Calculated properties

AlH(CH3)2 adsorbed on Al/Sc-terminated Al3Sc(111) precovered with 5.2 I per nm², 1.16 nm² cell by rev-vdW-DF2 (remark: an adsorbed state may be short-lived) → nearest surface Sc distance from adsorbate Al 3.41 Å, nearest surface Sc distance from adsorbate H 2.12 Å, longest Al-C bond length in the adsorbate 1.97 Å, Al–H bond length in the adsorbate 1.81 Å